Calculated properties

Formula & Space group & Theory & Calculated band-gap energy [eV] \\
\hline
Cs₂FeGeTe₄ & C2 & r²SCAN & 0.30 \\